First-principles data

| formula | symmetry | system | functional | electronic density of states near the Fermi level (within about 0.2 eV) [states/eV per atom] |
|---|---|---|---|---|
| TiNb<sub>3</sub>C<sub>2</sub>As<sub>2</sub> | P3m1 | (11-20) surface plane, 8.2 Å thick layer | HSE06 | 0.391 |
| Zr<sub>2</sub>RhNi<sub>6</sub> | C2/m | (001) surface plane, 6.0 Å thick layer | PBEsol | 1.622 |